Computed values

Crystal, Symmetry, Functional, Volume [Å³ per atom]
hexagonal Ag3Zn4, #176, r2SCAN meta-GGA, 15.4